{"compound": "NH3 adsorbed on Rh(111) precovered with 4.0 Cl per nm²", "system": "1.01 nm² cell", "method": "rev-vdW-DF2", "closest N(ads)–Rh(surf) contact [Å]": 2.14, "d(N–H) in the adsorbate [Å]": 1.02}